Crystal, Symmetry, Case, Method, Remark, E_form [eV per atom], experiment
Ag2Cl6MnPb, "R-3, no. 148", -, r²SCAN, -, -1.14, -
CuGePS, R3m, -, r2SCAN+rVV10+SOC, doubtful: it includes the strain energy of another functional's geometry, -0.32, -
MgYZn, "P-62m, no. 189", -, vdW-DF3-opt2, doubtful: it includes the strain energy of another functional's geometry, -0.31, -
I2MgS2Sr2, "I4/mmm, no. 139", -, N12, -, -1.55, -
ordered Zr0.5Ti0.5SeTe, "P2/m, no. 10", "sheet, 1 layer thick", r2SCAN+SOC, doubtful: it includes the strain energy of another functional's geometry, -1.15, -
ThTi2O6, C2/m, -, r²SCAN, -, -3.62, "formation enthalpy = -3095 kJ/mol (brannerite, drop solution calorimetry)"
BrCsHgI2, "P21/m, no. 11", -, GGA-PBEsol, -, -1.06, -
CrCs2Cu2Te4, "C2/m, no. 12", -, r2SCAN+rVV10, -, -0.65, -
Hf3NiO, "Cmcm, no. 63", -, HSE, doubtful: it includes the strain energy of another functional's geometry, -1.29, -
Cd4SeTeS2, Amm2, -, r²SCAN, -, -0.70, -
Ni2Se2Y7, "Imm2, no. 44", -, r2SCAN+rVV10, doubtful: it includes the strain energy of another functional's geometry, -0.90, -
GeS3Sc5Se2, "C2/m, no. 12", -, SG4, doubtful: it includes the strain energy of another functional's geometry, -1.67, -